Simulation summary

Ca₂Lu₂O₅ (space group P4/mmm) | MACE-MPA-0 (machine-learned potential) (remark: doubtful: the cell is unstable against strain in DFT) | elastic stiffness c11: 129.3 GPa | elastic stiffness c12: 176.0 GPa | elastic stiffness c13: 56.26 GPa | elastic stiffness c33: 127.6 GPa | elastic stiffness c44: 3.92 GPa